Calculated properties

gaseous AsCl2(hmds)⁺, doublet, cation of: (bis(trimethylsilyl)amino)dichloroarsine by ωB97X-D3(BJ) -> stockholder (Hirshfeld) charge on As 0.46 e, Hirshfeld charge per Cl atom -0.02 e, ligand charge (Hirshfeld), bis(trimethylsilyl)amide 0.57 e, Hirshfeld spin density on As 0.05, lowest Hirshfeld spin population on a single Cl atom 0.00, maximum Hirshfeld net spin (α − β) at any one chlorine centre 0.08